Cd$_6$SeS$_3$Te$_2$ [C2], +3.6% shear strain between [100] and [010]; GGA-PBEsol; strain energy E$_s$ 2.403 meV per atom; shear stress 0.759 GPa